Calculated properties

The $\mathrm{Ag_{Mn}}$ defect in stannite CuMn$_2$InSe$_4$ (1 in 8) was studied in mBEEF, where its total spin magnetic moment of the cell equals 4 μ_B and its highest spin magnetic moment among all atomic sites equals 4.382 μ_B.
Bi substituting for Be in zinc-blende BeS (F-43m) (6.25% Bi) was studied in r²SCAN (remark: doubtful: the moment doesn't fit the electron count, so bands are partly filled on this k-mesh), where its total spin magnetic moment of the cell equals 0.774 μ_B and its highest spin magnetic moment among all atomic sites equals 0.191 μ_B.
The $\mathrm{Ar_{i}}^{0}$ defect in Na$_3$PuO$_4$ (#69) (32-atom cell) was studied in SCAN+rVV10, where its total spin magnetic moment of the cell equals 12 μ_B and its highest spin magnetic moment among all atomic sites equals 3.238 μ_B.
The $\mathrm{Cd_{Al}}$ defect (12-fold site) in CoAg$_2$Al$_2$ (#107) (1 in 10) was studied in HSE (remark: doubtful), where its total spin magnetic moment of the cell equals 7.902 μ_B.
Within WC, molybdenum-site vanadium in Tl$_2$MoO$_4$ (#5) (1 in 4) is found to have a total spin magnetic moment of the cell of 1 μ_B and a highest spin magnetic moment among all atomic sites of 0.323 μ_B.
Within r2SCAN+D3(BJ)-ATM, the $\mathrm{v_{O}}^{0}$ defect (site 2 of 4) in HfVSi$_2$O$_7$ (#5) (33-atom cell) is found to have a total spin magnetic moment of the cell of 9 μ_B and a highest spin magnetic moment among all atomic sites of 2.405 μ_B.
The $\mathrm{V_{P}}^{0}$ defect in Ga$_6$P$_2$As$_3$Sb (#25) (24-atom cell) was studied in r2SCAN+D3(BJ) (remark: doubtful), where its total spin magnetic moment of the cell equals 0.111 μ_B and its highest spin magnetic moment among all atomic sites equals 0.012 μ_B.
The $\mathrm{K_{Sr}}$ defect in BaSr$_2$O (#227) (1 in 16) was studied in GGA-PBEsol (remark: doubtful), where its total spin magnetic moment of the cell equals 0.442 μ_B and its highest spin magnetic moment among all atomic sites equals 0.028 μ_B.
The $\mathrm{Sr_{K}}$ defect in K$_2$H$_2$FeOF$_5$ (#15) (1 in 8) was studied in r²SCAN, where its total spin magnetic moment of the cell equals 19 μ_B and its highest spin magnetic moment among all atomic sites equals 4.058 μ_B.
Within GGA-PBEsol, Na substituting for Sr (3-fold site) in Sr7H12Cl2 (P-6) (1 in 14) (remark: doubtful) is found to have a total spin magnetic moment of the cell of 0.402 μ_B and a highest spin magnetic moment among all atomic sites of 0.006 μ_B.
The $\mathrm{V_{I}}^{0}$ defect (site 1 of 3) in Ca$_2$PbI$_6$ (#166) (36-atom cell) was studied in r2SCAN+D3(BJ), where its total spin magnetic moment of the cell equals 1 μ_B and its highest spin magnetic moment among all atomic sites equals 0.047 μ_B.
Within GGA-PBEsol, a neutral Sc-on-Ir antisite in B2 ScIr (Pm-3m) (32-atom cell) (remark: doubtful) is found to have a total spin magnetic moment of the cell of 0.404 μ_B and a highest spin magnetic moment among all atomic sites of 0.092 μ_B.
The $\mathrm{Fe_{Sn}}^{0}$ defect in Y$_3$FeAl$_3$Sn$_2$ (#189) (27-atom cell) was studied in SOGGA (remark: doubtful: the result may owe much to the strain of another method's geometry), where its total spin magnetic moment of the cell equals 3.938 μ_B and its highest spin magnetic moment among all atomic sites equals 1.801 μ_B.
The $\mathrm{H_{i}}^{0}$ defect in MgNiO$_3$ (#148) (40-atom cell) was studied in mBEEF, where its total spin magnetic moment of the cell equals 1 μ_B and its highest spin magnetic moment among all atomic sites equals 0.839 μ_B.
Within GGA-PBEsol, the $\mathrm{V_{Ni}}^{0}$ defect in PtPdNi$_2$ (#123) (32-atom cell) (remark: doubtful) is found to have a total spin magnetic moment of the cell of 16.1 μ_B.
Within vdW-DF, the $\mathrm{W_{Te}}$ defect in InSiTe$_3$ (#162) (1 in 18) (remark: doubtful: the moment doesn't fit the electron count, so bands are partly filled on this k-mesh) is found to have a total spin magnetic moment of the cell of 0.789 μ_B and a highest spin magnetic moment among all atomic sites of 0.723 μ_B.
The $\mathrm{F_{O}}$ defect (site 2 of 6) in Hf$_5$ZrN$_4$O$_6$ (#8) (8.33% F) was studied in r²SCAN (remark: doubtful), where its total spin magnetic moment of the cell equals 0.166 μ_B and its highest spin magnetic moment among all atomic sites equals 0.031 μ_B.
The $\mathrm{Y_{Pu}}$ defect in PuTe (#225) (1 in 16) was studied in HSE, where its total spin magnetic moment of the cell equals 89.27 μ_B and its highest spin magnetic moment among all atomic sites equals 5.424 μ_B.
Within GGA-PBEsol, the $\mathrm{N_{O}}$ defect (site 2 of 2) in CuAsO$_4$ (#15) (3.12% N) is found to have a total spin magnetic moment of the cell of 1 μ_B and a highest spin magnetic moment among all atomic sites of 0.625 μ_B.
Within AM05, a substitutional Cu impurity at the B site in cubic BN (F-43m, no. 216) (1-in-27 replacement) (remark: doubtful: the moment doesn't fit the electron count, so bands are partly filled on this k-mesh) is found to have a total spin magnetic moment of the cell of 0.790 μ_B and a highest spin magnetic moment among all atomic sites of 0.239 μ_B.
Bi substituting for Mg in wurtzite MgSe (P63mc) (1 in 24) was studied in DFT-LDA, where its total spin magnetic moment of the cell equals 0.998 μ_B and its highest spin magnetic moment among all atomic sites equals 0.321 μ_B.
Sb substituting for Se (site 2 of 2) in Pb8SSe6Te (Cmmm) (1 in 12) was studied in MS-PBEl (remark: doubtful), where its total spin magnetic moment of the cell equals 0.334 μ_B and its highest spin magnetic moment among all atomic sites equals 0.056 μ_B.
The $\mathrm{Os_{i}}^{0}$ defect in BaOsCoO$_6$ (#149) (27-atom cell) was studied in r2SCAN+rVV10, where its total spin magnetic moment of the cell equals 3 μ_B and its highest spin magnetic moment among all atomic sites equals 1.272 μ_B.
The $\mathrm{In_{Sn}}$ defect in TlSnCl$_3$ (#2) (1 in 6) was studied in DFT-LDA, where its total spin magnetic moment of the cell equals 0.998 μ_B and its highest spin magnetic moment among all atomic sites equals 0.329 μ_B.